DFT results

Calculations on a missing silicon atom (v_{Si}) in zircon-type hafnium silicate (spin-polarized, total moment 1 μB at charge state -3 and 0 μB at charge state -4, not the lowest-energy structure but a metastable one at charge state -3) with HISS (remark: one charge is never the lowest (negative U); an unsure charge correction; such values missed their lab check) yield a vertical emission energy if radiative (electron capture at charge -3) of 3.55 eV, a vertical photoionization energy (electron release from charge -4) of 6.49 eV, a vertical emission energy if radiative (hole capture at charge -4) of 1.72 eV and a vertical photoionization energy (hole release from charge -3) of 4.66 eV.